Computed values

With r2SCAN+rVV10, we obtain for a 2D form of NiPS4 a workfunction of 5.20 eV. With PET-OMat-S (machine-learned potential), we obtain for orthorhombic Fe8Co5Pd3 (Cmm2) (remark: without LO-TO splitting) a highest phonon wavenumber at q = 0 (without LO–TO splitting) of 282 cm^-1. Calculations on orthorhombic TaNb7N8 (Fmm2) (uniaxially strained by -2% along [001]) with DFT (PBEsol) yield a volume of 10.5 Å^3/atom. With rVV10, we obtain for orthorhombic FeCoPtNi (Pmmm) (biaxially strained by +0.75% in the (001) plane) a near-Fermi-level density of states (DOS, window half-width ≈ 0.2 eV) of 0.681 states/eV per atom, a mean magnitude of the group velocity on the Fermi surface of 3.507 10⁵ m/s, a spin polarization around the Fermi energy of -49.09 % and a largest atomic spin magnetic moment of 2.876 μ_B. Calculations on MgTe (F-43m) (at 3 GPa) with DFT (LDA) yield a H − H_WZ of -0.030 meV per atom. With WC, we obtain for trigonal HfTiSn2O8 (P3m1) (uniaxially strained by +1.5% along [0001]) a calculated bandgap of 3.67 eV. With HSEsol, we obtain for Na3ScF6 (Fm-3m) a calculated bandgap of 7.80 eV. Calculations on orthorhombic Ag6ZnSi (Pmm2) (+2.25% biaxial strain parallel to (001), zero out-of-plane strain) with WC yield a near-Fermi-level density of states (DOS, window half-width ≈ 0.2 eV) of 0.248 states/eV per atom, an E(ε) − E(0) of 12.75 meV per atom and a half-trace of the in-plane stress tensor (compression negative) of 5.046 GPa. Calculations on Mn2ZrSnO6 (R3) with hybrid DFT (HSE06) yield a calculated bandgap of 3.40 eV. Calculations on rhombohedral GeSn3S7Te (R3m) with SevenNet-0 (machine-learned potential) (remark: without LO-TO splitting) yield a highest phonon wavenumber at q = 0 (without LO–TO splitting) of 294 cm^-1. Calculations on SnGeN2 (I-42d) (at 16 GPa) with DFT (PBEsol) yield a volume of 12.5 Å^3/atom. With DFT (LDA), we obtain for CuGaAl (Pmmm) a near-Fermi-level density of states (DOS, window half-width ≈ 0.2 eV) of 0.332 states/eV per atom and a mean magnitude of the group velocity on the Fermi surface of 10.32 10⁵ m/s. Calculations on cubic Mn3SnN (Pm-3m) (fixed Mn3GaN cell) with DFT (PBE) yield a near-Fermi-level density of states (DOS, window half-width ≈ 0.2 eV) of 0.792 states/eV per atom, a spin polarization around the Fermi energy of -31.11 % and a largest atomic spin magnetic moment of 0.820 μ_B. When unstrained Mn3SnN (T1 tetragonal (c/a > 1)) is measured, the ordered moment is 3.5 μB (for Mn, Mn(III) site, approximate, preliminary data, neutron diffraction). Calculations on rhombohedral Ti3C2 (R3m) (biaxially strained by +3% in the (0001) plane) with DFT (PBE) yield a calculated bandgap of 0.00 eV. With DFT (PBE), we obtain for orthorhombic molybdenum tetraboride (Immm) a volume of 8.6 Å^3/atom. Calculations on trigonal Rb2LiRhBr6 (P-3m1) with PET-MAD-S 1.6 (machine-learned potential) yield a lowest zone-centre optic mode frequency (negative when imaginary) of 23.67 cm^-1. With DFT (r2SCAN), we obtain for PbTi2SiO8 (P3m1) (at 4 GPa) a volume of 23.3 Å^3/atom. With DFT (LDA), we obtain for tetragonal YSi2VO8 (I-4m2) (fixed InSi2VO8 cell) an electron band mass of 2.25 m₀. Calculations on trigonal In4Se3S (P3m1) with PBE+D3(BJ) yield an electron band mass of 0.08 m₀. With DFT (PBE), we obtain for spinel MgGa2O4 (Fd-3m) (+2% biaxial strain in the (001) plane, other dimensions held) an average nearest-neighbor distance ⟨d_NN⟩ of 2.027 Å, a d_min(Ga–first shell) of 2.033 Å and a distance from Ga to its farthest first-shell neighbor of 2.058 Å. Calculations on Y4Mn9O17 (P1) with PBE+U yield a net magnetization of 0.17 μ_B/atom. Calculations on cubic MoCo2 (Fd-3m) with rev-vdW-DF2 (remark: doubtful: it includes the strain energy of another functional's geometry) yield an E_f of 0.00 eV per atom. With DFT (PBE), we obtain for trigonal Mg3Hg2ZnS6 (P3m1) a K_0 of 55 GPa. Calculations on rhombohedral ZrSi3O8 (R3m) with DFT (PBE) yield a calculated bandgap of 4.52 eV.